| Formula | Symmetry | Method | Result |
|---|---|---|---|
| Y2InSn | P4/mmm, no. 123 | r2SCAN | number of electrons in occupied 5s states per Sn atom 1.4; occupied Sn 5s band center relative to the Fermi level -7.64 eV; number of electrons in occupied 5p states per Sn atom 2.9; occupied Sn 5p band center relative to the Fermi level -2.51 eV |
| Li2AuSb | F-43m, no. 216 | r2SCAN | number of electrons in occupied 5d states per Au atom 9.8; occupied Au 5d band center relative to the Fermi level -5.73 eV; number of electrons in occupied 5s states per Sb atom 1.7; occupied Sb 5s band center relative to the Fermi level -10.60 eV; number of electrons in occupied 5p states per Sb atom 4.3; occupied Sb 5p band center relative to the Fermi level -4.02 eV |
| SrFeF5 | Cm, no. 8 | r²SCAN+U | number of electrons in occupied 3d states per Fe atom 5.5; occupied Fe 3d band centre relative to the VBM -5.10 eV; number of electrons in occupied 2p states per F atom 5.7; occupied F 2p band centre relative to the VBM -2.10 eV |
| Mn3O5F | P2/m | r²SCAN+U | number of electrons in occupied 3d states per Mn atom 4.8; occupied Mn 3d band center relative to the Fermi level -4.81 eV; number of electrons in occupied 2p states per O atom 5.0; occupied O 2p band center relative to the Fermi level -3.99 eV; number of electrons in occupied 2p states per F atom 5.6; occupied F 2p band center relative to the Fermi level -5.93 eV |